DFT results

Sb4Te3 (R-3m), Cd_{Sb} (3-fold site), 1 in 16 by TM (remark: doubtful: it includes the strain energy of another functional's geometry) → ΔE_sub 0.58 eV
Si2GeSn (R3m), Sb_{Sn} (site 1 of 2), 1 in 8 by vdW-DF2 (remark: doubtful: it includes the strain energy of another functional's geometry) → ΔE_sub 0.76 eV